Zn2PN3 in Cmc21 by Boltzmann equation in r2SCAN → share of the lattice thermal conductivity that is tunnelling between modes at 300 K by the Boltzmann equation in r2SCAN 0.64 %, ratio of the best direction's lattice thermal conductivity to the worst's at 300 K by the Boltzmann equation in r2SCAN 1.26, lattice thermal conductivity in its worst direction at 300 K by the Boltzmann equation in r2SCAN 26.75 W/(m K), mean width of the phonons, as a share of their frequency, at 300 K by the Boltzmann equation in r2SCAN 1.06 %, mean lattice thermal conductivity in r2SCAN at 300 K 30.0 W/(m K)